DFT results

r²SCAN+rVV10 predicts that the reaction Ge(acac)2* + Hacac(g) → Ge(acac)3* + H* (on O) at a top Ge atom (originally bonded to 5 O) on clean rutile GeO2(110) surface (1.43 nm² cell) (remark: not checked against measurements; a state may be metastable; crowded by its periodic images; sensitive to the slab's thickness) has a reaction energy of the ligand's uptake of -1.61 eV. DFT (r2SCAN) predicts that an O vacancy with added S near the interface of Al2O3 on GaN(0001) (0.8 Å into the amorphous Al2O3 from interface 1, the Ga face, (0001), of GaN against Al2O3) (remark: one site in one model; a lower structure may be missing; not checked against measurements) has a passivation reaction energy (negative if exothermic) exchanging atoms with orthorhombic S8 (Fermi level at mid-gap of GaN) of -1.20 eV and a passivation reaction energy (negative if exothermic) from H2S, releasing H2 (Fermi level at mid-gap of GaN) of -0.92 eV. DD-PBE0 on HSE06 geometries predicts that C on Si's site next to Hf on Si's site in α-quartz SiO2 [P3221] (charge +1, spin 1/2, about C1 symmetry, nucleus: O with 1 Si at 1.68 Å, with the most spin) has an isotropic ¹⁷O hyperfine coupling a of -53.7 MHz, an axial ¹⁷O hyperfine coupling b (A∥ = a + 2b) of -137 MHz, a quadrupole coupling eQVzz/h of ¹⁷O of -15.8 MHz and a net spin on the atom (in its Voronoi cell) of 0.938 electrons. PBEsol + non-self-consistent spin-orbit coupling on rescaled r²SCAN geometries predicts that a freestanding (110) thin film (t = 0.64 nm) of AuAl2 [Fm-3m] (3 atomic layers, 300 K, current along [001]) (remark: not checked against measurements) has a ballistic conductance per width (Fermi level shifted by -0.2 eV) of 5.71 G₀/nm, a ballistic conductance per width (Fermi level shifted by -0.1 eV) of 5.90 G₀/nm, a ballistic conductance per width (Fermi level shifted by +0.1 eV) of 6.23 G₀/nm and a ballistic conductance per width (Fermi level shifted by +0.2 eV) of 5.48 G₀/nm.